Computed values

Calculations on Na3UO4 (No. 139) with TPSSh yield a magnetic moment of 0.12 μ_B/atom.

Calculations on LaMnSbO6 (No. 149) (-2% biaxial strain parallel to (10-10)) with mTASK yield a magnetic moment of 0.33 μ_B/atom.

With PBEsol, we obtain for MgMnCo2 (No. 123) (-1.5% biaxial strain parallel to (001)) a magnetic moment of 0.82 μ_B/atom.

Calculations on TiPdIn (No. 63) (keeping the HfPdIn lattice) with PBEsol yield a magnetic moment of 0.05 μ_B/atom.